## 1T-TiSe2 [P-3m1], Pb substituting for Ti, 1 in 9
MACE-MPA-0 (machine-learned potential) results
remark: doubtful: it includes the strain energy of another functional's geometry
substitution energy: 3.62 eV